First-principles data

| crystal | symmetry | system | functional | remark | result |
|---|---|---|---|---|---|
| tetragonal Al2 Ba1 O6 Zr1 | P4/mmm, #123 | - | DFT (PBEsol) | - | m_h* (harmonic average over directions) 1.832 m_0 |
| monoclinic Cd1 Se1 Te1 Zn1 | Pm, #6 | -1% biaxial strain in the (001) plane | PBEsol+D3 | - | m_h* (harmonic average over directions) 0.195 m_0 |
| orthorhombic O4 Sb1 Ta1 | Cmmm, #65 | - | revPBE | doubtful | m_h* (harmonic average over directions) 1.320 m_0 |
| cubic Ca1 O6 Sr1 Ti2 | Fm-3m, #225 | - | DFT (PBEsol) | doubtful | m_h* (harmonic average over directions) 1.124 m_0 |
| orthorhombic Ba2 La1 O6 Ta1 | Pmm2, #25 | at 2 GPa | DFT (PBEsol) | doubtful | m_h* (harmonic average over directions) 2.514 m_0 |
| trigonal Ge1 O8 Ti3 | P3m1, #156 | - | GFN1-xTB (tight binding) | doubtful | m_h* (harmonic average over directions) 2.327 m_0 |
| orthorhombic O5 Ta2 | Pmm2, #25 | +1% uniaxial strain along [001], other dimensions held | DFT (PBEsol) | - | m_h* (harmonic average over directions) 1.874 m_0; elastic strain energy 1.486 meV atom⁻¹; stress along the uniaxial loading direction (positive for tension) 4.228 GPa |
| SnSrHf2O6 | Amm2 | - | DFT (PBE) | doubtful | m_h* (harmonic average over directions) 1.253 m_0 |
| ordered InSe0.5S0.5 | - | isolated sheet, +2% uniaxial strain in its plane, at right angles to a shortest lattice vector | DFT (LDA) | doubtful | m_h* (harmonic average over directions) 2.877 m_0 |
| trigonal ordered MoSe0.25Te1.75 | P3m1, #156 | - | rev-vdW-DF2 | - | m_h* (harmonic average over directions) 1.604 m_0 |
| monoclinic In3 N4 Y1 | C2/m, #12 | - | DFT (PBEsol) | doubtful | m_h* (harmonic average over directions) 0.493 m_0 |
| rhombohedral Li16 N8 O1 Ta2 | R-3, #148 | - | DFT (PBE) | - | m_h* (harmonic average over directions) 2.829 m_0 |